{"formula": "hydroxylated MgO(111), with 13.1 bridging OH per nm²", "case": "reaction O-H* + Si2Cl6 → O-Si(SiCl3)Cl2* + HCl (first ligand exchange; SiCl3 = trichlorosilyl), simulation cell of area 0.91 nm²", "xc": "transition-state theory on rev-vdW-DF2//r2SCAN+rVV10", "remark": "r2SCAN+rVV10 missed its lab check on barriers", "log10 of the rate constant of crossing the barrier in s⁻¹ (from the start of the path, 400 °C)": 8.7}
{"formula": "platinum dialuminide (PtAl2)", "sg": "No. 225", "case": "fluorite structure, [100] tension superimposed on a constant hydrostatic tension of 2 GPa, other stress components relaxed, stress and strain relative to the hydrostatic state", "xc": "r²SCAN", "remark": "past the first instability in r2SCAN", "true tensile stress (at 40% tensile strain) [GPa]": 33.1, "true tensile stress (at 42.5% tensile strain) [GPa]": 34.4, "true tensile stress (at 45% tensile strain) [GPa]": 35.3, "true tensile stress (at 47.5% tensile strain) [GPa]": 36.0, "true tensile stress (at 50% tensile strain) [GPa]": 36.5, "true tensile stress (at 52.5% tensile strain) [GPa]": 36.7}
{"formula": "zirconium boride (ZrB2)", "sg": "No. 191", "case": "vacancy-mediated lithium diffusion, Zr sublattice, paired with V_Zr, rich limits at the elemental references or the onset of spontaneous vacancy formation, other compounds not considered", "xc": "r²SCAN", "remark": "this method missed its lab check; may not be converged with the cell's size; a lower, disordered structure isn't counted; diffusion in real samples may be far faster", "activation energy of diffusion with equilibrium vacancies (Zr-rich) [eV]": 10.16, "activation energy of diffusion with equilibrium vacancies (B-rich) [eV]": 6.96}
{"formula": "silylated a-SiO2 (OSiMe3: 2.1 nm⁻², OH: 2.1 nm⁻²)", "case": "etch step (*O)3Si(OSi(CH3)3) + H2O(g) → (*O)3Si(OH) + Si(CH3)3(OH)(g) (H2O replacing OSi(CH3)3), at the Si atom initially coordinated to four O atoms at 1.59, 1.61, 1.65 and 1.65 Å, breaking the 1.59 Å bond, 1.45 nm² supercell", "xc": "rev-vdW-DF2//r2SCAN+rVV10", "remark": "r2SCAN+rVV10 missed its lab check on barriers; one patch of a glass that a learned potential made; one site of one small amorphous model", "activation barrier (from the adsorbed state) [eV]": 1.17, "transition-state energy (relative to the separated reactants) [eV]": 0.82, "reverse barrier (from the adsorbed products) [eV]": 1.04, "overall barrier (largest rise from any state to a later one, desorption included) [eV]": 1.17}
{"formula": "Ga_Si near the Si3N4/Al0.25Ga0.75N polar-face interfaces", "case": "1.9 Å into the amorphous Si3N4 from interface 1, the metal face, (0001), of Al0.25Ga0.75N against Si3N4, at a site bonded to 4 N, Fermi level at the VBM of Al0.25Ga0.75N, against α-Ga and Si", "xc": "HISS", "remark": "one site in one model; the defect moves or rebonds away from this site; a hybrid's energy for a metal is a doubtful reference; not checked against measurements", "formation energy (charge 0) [eV]": 3.97, "formation energy (charge -1) [eV]": 5.35}
{"formula": "bond scission of adsorbed CHCHCCHO that gives CHCHCCH* and O* on iridium (100)", "xc": "rev-vdW-DF2", "remark": "the barrier may be too low, as DFT didn't follow the whole path", "C-O distance in the transition state (breaking bond) [Å]": 2.17, "magnitude of the transition state's imaginary frequency (rigid slab) [cm-1]": 260, "net Bader charge on the adsorbate in the transition state [e]": -1.03, "zero-point correction to the forward barrier [eV]": -0.09}
{"formula": "2H-aluminium nitride", "case": "Ge_Al–Si_Al pair, charge +1, spin 1/2, about Cs symmetry, nucleus: Al with 4 N at 1.88 to 1.90 Å, 3.16 Å from the atom with the most spin, mean of 2 alike", "xc": "HSE06", "remark": "this charge is never the stable one; the isotropic part lacks core polarization", "principal ²⁷Al hyperfine value (smallest in size) [MHz]": 11.5, "principal ²⁷Al hyperfine value (middle in size) [MHz]": 11.8, "principal ²⁷Al hyperfine value (largest in size) [MHz]": 13.9}
{"formula": "zirconium(IV) silicate (ZrSiO4)", "sg": "No. 141", "case": "La_Zr–N_O pair, charge +1, spin 1/2, about C1 symmetry, nucleus: La with 7 O at 2.29 to 2.47 Å and 1 N at 2.64 Å, part of the defect, 2.64 Å from the atom with the most spin", "xc": "DD-PBE0 on HSE06 geometries", "remark": "a lower, rearranged state exists; the isotropic part lacks core polarization", "isotropic ¹³⁹La hyperfine coupling a [MHz]": 39.5, "axial ¹³⁹La hyperfine coupling b (A∥ = a + 2b) [MHz]": 23.6}
{"formula": "bare (10-10) face of GaN", "case": "surface Ga atom (bonded to 3 N, and to Cl of the adsorbate; 0.1 Å above the adsorbate-free surface's top heavy atom) beside reacted Cl2 (split into Cl (on N) and Cl (on Ga)), surface coverage 1.01 nm⁻²", "xc": "PBEsol ΔSCF on r2SCAN+rVV10 geometries", "remark": "its lab check passed, but had no case like this; its calibration, in a metal, may not carry over; other products may be lower", "core-level Ga 2p3/2 binding energy (from the vacuum level of the adsorbate-free surface, calibrated to one measured line) [eV]": 1122.18}
{"formula": "MoS2, 6 layers, stacking sequence AbA/BcB/CaC/AbA/CaC/AbA", "case": "stacking order: bottom → top, anions: uppercase", "xc": "optB86b-vdW", "remark": "not checked against measurements", "lattice constant (fixed at the lone layer's) [Å]": 3.161, "electrostatic potential step (vacuum above minus below) [mV]": -178.1, "out-of-plane 2D polarization (positive upward) [pC/m]": -1.577}
{"formula": "abstraction Sn(CH3)4(g) + O(g) → Sn(CH2)(CH3)3(g) + OH(g)", "xc": "ωB97X-D3(BJ)", "Hirshfeld charge on the Sn in the first product [e]": 0.51, "O-H distance (new bond in the second product) [Å]": 0.98, "O-H Mayer bond order (new bond in the second product)": 0.99, "Hirshfeld charge on the O in the second product [e]": -0.17}
{"formula": "amorphous In-Ga-Zn-O (In:Ga:Zn = 3:2:1)", "case": "In atom (bonded to 6 O; 2.60 Å from the defect) at interstitial H (charge -1; as a hydroxyl; nearest metals In at 2.6 Å, Zn at 2.6 Å, In at 2.7 Å, Ga at 2.8 Å and Ga at 3.0 Å)", "xc": "r²SCAN", "remark": "such values missed their lab check, which had only other elements; a learned potential made the glass; it may ionize in a larger cell; metals trap two of the electrons, and in HSE06 such forms are almost never as stable as charge +1", "quadrupole coupling C_Q of ¹¹⁵In [MHz]": 195, "field-gradient asymmetry η": 0.47}